Computed values

* InP, (001) plane strained biaxially by -1.5%: RPBE E(ε) − E(0) 3.255 meV/atom, mean in-plane stress σ∥ (positive = tensile) -1.284 GPa
* W3Re in Immm, uniaxial strain ∥ [001]: +3%: EAM (force field) E(ε) − E(0) 17.98 meV/atom, uniaxial stress (tension positive) 12.99 GPa
* Ge2STe in Pm, +1.6% biaxial strain in the (001) plane: GGA-PBE E(ε) − E(0) 2.850 meV/atom, mean in-plane stress σ∥ (positive = tensile) 1.217 GPa
* MgSiO3 in C2/m, (001) plane strained biaxially by +2%: GGA-PBEsol E(ε) − E(0) 5.202 meV/atom, mean in-plane stress σ∥ (positive = tensile) 4.487 GPa
* Ge2Sb2Te5 in Cm, +3% uniaxial deformation along [001], cell otherwise fixed: r²SCAN E(ε) − E(0) 4.659 meV/atom, uniaxial stress (tension positive) 1.472 GPa
* Fe3Co2Ni in P2/m, (100) plane strained biaxially by +1%: MACE-MPA-0 (machine-learned potential) E(ε) − E(0) 2.637 meV/atom, mean in-plane stress σ∥ (positive = tensile) 3.539 GPa
* BSb, free-standing 2D crystal, ε_biax = +1% in plane: SevenNet-0 (machine-learned potential) E(ε) − E(0) 4.824 meV/atom, average in-plane stress (tensile positive) 1.128 N/m
* HfWTi2O8 in Imm2, -2.4% uniaxial deformation along [010], cell otherwise fixed: SevenNet-l3i5 (machine-learned potential) E(ε) − E(0) 8.567 meV/atom, uniaxial stress (tension positive) -10.14 GPa
* In6P3As2Sb in P-4m2, uniaxial strain ∥ [110]: -3.6%: GFN1-xTB (tight binding) E(ε) − E(0) 3.520 meV/atom, uniaxial stress (tension positive) -1.060 GPa
* ordered Ga0.5In0.5N in R-3m, (0001) plane strained biaxially by -2.4%: GGA-PBEsol E(ε) − E(0) 19.31 meV/atom, mean in-plane stress σ∥ (positive = tensile) -12.04 GPa
* ScN in P63/mmc, (0001) plane strained biaxially by +0.75%: DFT-LDA E(ε) − E(0) 1.704 meV/atom, mean in-plane stress σ∥ (positive = tensile) 2.787 GPa
* K2SbNbO6 in P4/mmm, (001) plane strained biaxially by -2.4%: GGA-PBEsol E(ε) − E(0) 22.56 meV/atom, mean in-plane stress σ∥ (positive = tensile) -12.00 GPa